Calculated properties

formula & symmetry & case & functional & remark & result \\
\hline
ferroelectric orthorhombic hafnium oxide & - & Al incorporated on the Hf sublattice paired with Ti incorporated on the Hf sublattice (AlHf–TiHf), charge 0, spin 1/2, about C1 symmetry, nucleus: O with 1 Al at 2.01 Å, 2 Hf at 2.05 to 2.17 Å and 1 O at 2.26 Å, 2.26 Å from the atom with the most spin & DD-PBE0 on HSE06 geometries & a lower, rearranged state exists; the electron may be partly the host's own & isotropic ¹⁷O hyperfine coupling a -55.1 MHz; axial ¹⁷O hyperfine coupling b (A∥ = a + 2b) -39.3 MHz; quadrupole coupling eQVzz/h of ¹⁷O -2.77 MHz; net spin on the atom (in its Voronoi cell) 0.236 electrons \\
w-ZnO:Be with Be at 8.33% of cation sites & - & (0001) film, -3% biaxial strain, Zn$_{44}$Be$_4$O$_{48}$ SQS cell, homogeneous polarization switching via the h-BN-like structure & r2SCAN+rVV10 & - & mean travel of the anions relative to the cations 1.425 Å; effective charge of an anion over its travel -1.93 e \\
zinc blende ZnS doped with 4.17% Cd on the cation sites & - & zero pressure, one Zn$_{46}$Cd$_2$S$_{48}$ SQS & r2SCAN+rVV10 & - & volume per cation site 39.11 Å³ \\
the reaction Rh(C2H4)2(Cp)* → Rh(C2H4)2* + (Cp)* on Rh(111) precovered with 7.6 CO per nm² & - & 1.57 nm² cell & harmonic transition-state theory on rev-vdW-DF2 & this method missed its lab check on clean surfaces' barriers; DFT didn't follow the whole path; may be too fast, as any rise to the separated fragments isn't counted & log10 of the forward rate constant in s⁻¹ (200 °C) 5.6; log10 of the forward rate constant in s⁻¹ (300 °C) 6.8; log10 of the forward rate constant in s⁻¹ (400 °C) 7.6 \\
nickel & Fm$\bar{3}$m & interstitial Br (Br$_\text{i}$), ferromagnetic, most stable site, Br next to 6 Ni, host Ni displaced off the lattice sites, Br taken from Br2 gas & RPBE & not checked against measurements; the small cell strains the interstitial, raising its energy & solution energy (without zero-point energy) 6.23 eV; solution energy (with zero-point energy) 6.27 eV \\
germanium & - & substitutional In paired with substitutional N (InGe–NGe), at the measured lattice, charge -1, spin 1/2, about C3v symmetry, nucleus: N with 3 Ge at 2.05 to 2.06 Å and 1 In at 2.32 Å, part of the defect, 2.05 Å from the atom with the most spin & HSE06 & the cell is far too small for this state; sensitive to the k-mesh & isotropic ¹⁴N hyperfine coupling a 151 MHz; axial ¹⁴N hyperfine coupling b (A∥ = a + 2b) 0.85 MHz; quadrupole coupling eQVzz/h of ¹⁴N -1.89 MHz; field-gradient asymmetry η 0.00; net spin on the atom (in its Voronoi cell) 0.059 electrons; net s spin on the atom (in its PAW sphere) 0.045 electrons \\
HF$_2$⁻-induced splitting of InF$_2$(H$_2$O)-NHIn(OH)$_2$(H$_2$O) (InN model cluster) at its In–N bond under aqueous conditions & - & 3 additional explicit water molecules, 1 M etchant, alternative to the lowest pathway found, incoming group binds to the metal first & ωB97M-V/SMD//B3LYP-D4 & this method missed its lab check; the metal has fewer neighbors than in many solids, so may react far more easily than its film; the metal may hold too few waters; ωB97M-V's barriers on metals are below measured ones; forms with a further bridge, which can be much lower, were left out & Gibbs energy barrier at 25 °C (largest rise from the reactants or any minimum reached first) 74.7 kJ/mol \\
amorphous In-Ga-Zn oxide (In:Ga:Zn = 1:1:2) & - & metal atom (of those within 4 Å) whose 1s level changes most at an O vacancy (charge +2) & HSE06 on r2SCAN geometries & such values missed their lab check; a learned potential made the glass; some sites aren't minima in HSE06; most sites include a lasting rearrangement of the glass & size of the quadrupole coupling C_Q of ⁷¹Ga (mean over 6 sites where that is Ga) 37.2 MHz; size of the quadrupole coupling C_Q of ⁷¹Ga (lowest of 6 sites where that is Ga) 25.5 MHz; size of the quadrupole coupling C_Q of ⁷¹Ga (highest of 6 sites where that is Ga) 64.2 MHz; scatter (1σ) of the size of the quadrupole coupling C_Q of ⁷¹Ga (over 6 sites where that is Ga) 14.3 MHz \\
thermal ALD of CuAl2 on Al-terminated θ-CuAl2(001) from Cu(dmap)2, then AlH(CH3)2 & - & doses: 10 Pa for 2 s then 100 Pa for 10 s, with 5 s purges, dmap: 1-dimethylamino-2-propoxide & a mean-field microkinetic model on optB88-vdW//rev-vdW-DF2 (worse than guessing on published processes) & this model missed its lab check; the precursor already loosens a ligand as it lands; the model has no sink for the precursor's carbon, so any that stays limits growth; saturation is unsure, as dense layers rebuild the surface; the cycles deposit an excess of the co-reactant's metal, off the film's composition, with solid C favoured; the co-reactant alone keeps depositing its own metal; not yet steady & net Al growth per cycle (300 °C) 3000 atoms/nm² \\
O vacancy near where SiO$_2$ meets the (1$\bar{1}$00) face of 4H-SiC & - & within a-SiO$_2$, 5.5 Å beyond interface 1, first shell of 2 Si & TASK & one site in one model; shallow levels aren't counted & stable charge with the Fermi level at the VBM of 4H-SiC 2 e; stable charge with the Fermi level at the CBM of 4H-SiC 0.00 e \\
reaction IrCp(CO)2* → Ir(cyclo[CCHCHCHCH])(CO)2* + H* on Ir(111) precovered with 5.6 NH per nm² & - & periodic surface cell of 1.61 square nanometres & rev-vdW-DF2 & this method missed its lab check on clean surfaces' barriers; the layer has a lower arrangement that the search missed; counts from the reactant's rearranged layer; the top may be too high, as its layer is in a higher form than the reactant's; the search may have missed a lower arrangement of the layer & energy of the transition state relative to the gas-phase reactant -1.07 eV \\
Ga3AlP4 & P-43m & Te on P's site, an ordered alloy & HSE06 & this method missed its lab check & highest stable charge 1 e; lowest stable charge 0.00 e \\
(Ta, N)-codoped ZrO$_2$ in the antipolar Pbca structure (6.25% cation and 3.12% anion substitution, respectively) & - & zero pressure, one Zr$_{30}$Ta$_2$O$_{62}$N$_2$ SQS & r2SCAN+rVV10 & - & effective coordination number of O 3.4; mean bond length of O 2.143 Å \\
vacancy-compensated Ba-doped Pca2₁ HfO$_2$, Ba on 6.25% of cation sites and vacancies on 3.12% of O sites & - & (001) epitaxial film, biaxial strain of 0%, alloy modelled by one Hf$_{30}$Ba$_2$O$_{62}$ SQS, spatially uniform switching by oxygen transit through the metal planes, via Pbcm & r2SCAN+rVV10 & not checked against measurements & switching barrier 141.4 meV per formula unit; energy of the reversed state relative to the start, with the dopants left in place 0.0 meV per formula unit; spontaneous polarization (half the charge switched along c) 61.1 μC/cm² \\
amorphous gallium-zinc oxide (1:2 Ga:Zn) & - & Zn atom (bonded to 3 O and 1 H; to 4 O without the defect; 1.75 Å from the defect) at an O vacancy holding one H (charge +1; as H on metal; the missing O was bonded to 1 Ga and 2 Zn; nearest metals Ga at 1.8 Å, Zn at 1.9 Å, Zn at 2.6 Å, Zn at 3.4 Å and Ga at 3.4 Å) & r2SCAN & not checked against measurements; a learned potential made the glass; without the cell's charged background, about 0.2 eV higher per unit of positive charge; with the core hole its sign may differ & initial-state Zn 1s binding-energy shift (relative to its element's mean in the defect-free film) 0.77 eV; initial-state Zn 1s binding-energy shift (relative to the same atom without the defect) 0.86 eV \\
the aqueous cleavage of the W-O bond of WO2(OH)-OWO2OH (a cluster model of WO3) by OH⁻ & - & 1 further explicit water, etchant at 1 mol/L, hydrolysis & ωB97M-V/SMD//B3LYP-D4 & this method missed its lab check; the change with temperature is unreliable; the metal has fewer neighbors than in many solids, so may react far more easily than its film; the metal may hold too few waters; with so few waters the barrier may be far off; ωB97M-V's barriers on metals are below measured ones; forms with a further bridge, which can be much lower, were left out & Gibbs energy barrier at 80 °C (largest rise from the reactants or any minimum reached first) 32.1 kJ/mol; log10 of the Eyring rate per bond in s⁻¹ (80 °C, 1 mol/L of etchant) 8.1 \\
substitutional Ti on the W site in freestanding 2H-WTe$_2$ monolayer & - & - & r2SCAN+rVV10 & such values missed their lab check & transition level above valence band (-1/-2) 1.16 eV; transition level below conduction band (-1/-2) 0.01 eV; transition level relative to the vacuum level (-1/-2) -3.72 eV \\
BN & F-43m & interstitial Fe, charge -1, 1 unpaired electron & r2SCAN & - & distance from Fe to N (the nearest N) 1.71 Å; stretching force constant between Fe and N (the nearest N) 35.6 eV/Å²; distance from Fe to B (the 2 nearest B) 1.82 Å; stretching force constant between Fe and B (the 2 nearest B) 19.1 eV/Å²; distance from Fe to B (the 3rd nearest B) 1.84 Å; stretching force constant between Fe and B (the 3rd nearest B) 14.9 eV/Å² \\
monoclinic zirconia & P2$_1$/c & Ge incorporated on the Zr sublattice paired with an O monovacancy (GeZr–VO), charge -1, spin 1/2, on the O site with 3 Zr at a mean 2.09 Å, about C1 symmetry, nucleus: Zr with 6 O at 2.04 to 2.28 Å, 2.89 Å from the atom with the most spin & PBEsol on HSE06 geometries & the isotropic part lacks core polarization & axial ⁹¹Zr hyperfine coupling b (A∥ = a + 2b) -10.8 MHz \\
CuBiP$_2$S$_6$ monolayer isostructural with monolayer CuInP$_2$S$_6$ & - & paraelectric reference structure, lattice constants of the ferroelectric phase & LDA & not checked against measurements & energy relative to the polar form 198.11 meV per 10-atom cell \\
amorphous In-Ga-Zn-O (In:Ga:Zn = 2:3:1) & - & O atom (bonded to 1 In and 2 Ga; 3.85 Å from the defect) at an O vacancy (charge 0; the missing O was bonded to 2 In, 1 Ga and 1 Zn; nearest metals In at 1.9 Å, Ga at 2.2 Å, Zn at 2.4 Å, In at 2.8 Å and Ga at 3.5 Å) & r2SCAN & such values missed their lab check; a learned potential made the glass & quadrupole coupling C_Q of ¹⁷O 5.38 MHz; field-gradient asymmetry η 0.40 \\
clean Cu$_2$O(111) slab & - & N atom (bonded to 2 C and Si, and to Cu of the surface) of intact adsorbed SiMe2(NMe2)2, θ = 0.81 nm⁻² & r2SCAN ΔSCF on r2SCAN+rVV10 geometries & not checked against measurements; another termination may be more stable; the surface is metastable, as it has a lower form & core-level N 1s binding-energy shift (relative to N bonded to 2 C and Si in gaseous SiMe2(NMe2)2) 1.28 eV; initial-state part of the N 1s shift (relative to N bonded to 2 C and Si in gaseous SiMe2(NMe2)2) 3.06 eV; final-state (screening) part of the N 1s shift (relative to N bonded to 2 C and Si in gaseous SiMe2(NMe2)2) -1.78 eV \\
TiRu & Pm$\bar{3}$m & Si diffusion via vacancies, Ti sublattice, paired with V_Ti, rich limits at the elemental references or the onset of spontaneous vacancy formation, other compounds not considered & optB86b-vdW on r2SCAN geometries & the same calculation in r2SCAN missed its lab check; an upper bound; diffusion in real samples may be far faster & activation energy of diffusion with equilibrium vacancies (Ru-rich) 4.60 eV; activation energy of diffusion with equilibrium vacancies (Ti-rich) 6.13 eV \\
bare α-Al2O3(0001) & - & surface Al atom (bonded to 3 O, and to Si of the adsorbate; 0.5 Å above the adsorbate-free surface's top heavy atom) beside intact adsorbed SiH2, coverage 0.73 per nm² & r2SCAN ΔSCF on r2SCAN+rVV10 geometries & its lab check passed, but had no case like this; its calibration, in a metal, may not carry over; at best metastable, as a reacted form is lower & core-level Al 2p3/2 binding energy (from the vacuum level of the adsorbate-free surface, calibrated to one measured line) 78.27 eV \\